low-cristobalite SiO2(101) (single-silanol coverage: 4.9 nm⁻²), band of the symmetric C-H stretch of CH3 bonded to N (6 modes per cell) at the reacting site after the step O-H* + HfCp(NMe2)3 → O-Hf(NMe2)3* + CpH, 1.6 nm² per periodic cell by GGA-PBEsol (remark: the product may have lower forms) → average length of the bonds undergoing the stretching vibration 1.111 Å